First-principles data

zincblende GaP (F-43m), phosphorus vacancy, energetically preferred configuration in each charge state
functional: HSE06
remark: not checked against measurements
charge-state +3 relaxation volume, Fermi level pinned to the valence band edge: 22.2 Å³
relaxation volume in charge state +3 with the Fermi level at the conduction band minimum: 12.6 Å³
change in formation energy per unit tensile biaxial strain in the (001) plane for charge state +3 with the Fermi level at the valence band maximum: -139 meV/%
rate of change of formation energy with axial tensile strain, stress applied along [110] only, charge +3, electron chemical potential at the valence band maximum: -68 meV/%

wz-Zn0.67Mg0.33O alloyed with Se at an anion fraction of 2.08%, fully relaxed, single Zn32Mg16O47Se SQS
functional: HSE06
remark: this method missed its lab check
calculated E_gap (counting any defect levels): 2.8 eV